Calculated properties

Q: What does hybrid DFT (HSE06) give for a neutral Nb vacancy (next to 12 Nb and 2 V) in Nb7V (I4/mmm) (32-atom cell)?
A: The average DOS within approximately ±0.4 eV of the Fermi level is 1.147 states/eV per atom.

Q: What does BEEF-vdW give for MgSc2In intermetallic (C2/m)?
A: The average DOS within approximately ±0.4 eV of the Fermi level is 0.915 states/eV per atom.

Q: What does optPBE-vdW give for a W-for-Zr substitution (W(Zr)) (site 1 of 2) in ordered Zr0.6Ti0.4N (C2/m) (1/15 substitution)?
A: The average DOS within approximately ±0.4 eV of the Fermi level is 0.396 states/eV per atom.

Task: estimate the DFT (PBEsol) result for a neutral Cu vacancy in TaPt9Cu2 (P4/mmm) (24-atom cell).
Answer: average DOS within approximately ±0.4 eV of the Fermi level 0.872 states/eV per atom

Task: estimate the SG4 result for an As-for-Si substitution (As(Si)) (site 1 of 2) in strontium calcium gold silicide (SrCaAuSi3) (Fmmm) (1/12 substitution).
Answer: average DOS within approximately ±0.4 eV of the Fermi level 0.260 states/eV per atom

Task: estimate the DFT (r2SCAN) result for tin germanide (SnGe2) (Cm) (remark: doubtful: the average over energy may be far from the value at the Fermi level itself, and can even change the other way).
Answer: average DOS within approximately ±0.4 eV of the Fermi level 0.080 states/eV per atom

Q: What does DFT (r2SCAN) give for neutral antisite Zn on the Sn sublattice (Zn(Sn)) in RuZnSn4 intermetallic (I4/mcm) (24-atom supercell) (remark: doubtful)?
A: The average DOS within approximately ±0.4 eV of the Fermi level is 0.204 states/eV per atom.

Task: estimate the DFT (r2SCAN) result for ordered Zr0.5Ti0.5As (R3m).
Answer: average DOS within approximately ±0.4 eV of the Fermi level 0.381 states/eV per atom

Task: estimate the LAK result for a neutral Sn vacancy in La3CoAl3Sn2 (P31m) (27-atom cell).
Answer: average DOS within approximately ±0.4 eV of the Fermi level 0.512 states/eV per atom

Q: What does HSE12s give for a neutral Ga-on-Sc antisite in MgScGa (P63/mmc) (36-atom cell)?
A: The average DOS within approximately ±0.4 eV of the Fermi level is 0.308 states/eV per atom.

Task: estimate the hybrid DFT (HSE06) result for a Ca-for-Y substitution (Ca(Y)) in LaY2Ir7Cu2 intermetallic (C2/m) (1/6 substitution).
Answer: average DOS within approximately ±0.4 eV of the Fermi level 0.512 states/eV per atom

Task: estimate the optPBE-vdW result for a W-for-Cr substitution (W(Cr)) in A-site-ordered perovskite YCr4Cu3O12 (1/8 substitution).
Answer: average DOS within approximately ±0.4 eV of the Fermi level 0.316 states/eV per atom, spin polarization ratio near the Fermi energy 78.19 %, net spin magnetic moment per cell 12 μ_B and largest on-site spin moment 2.309 μ_B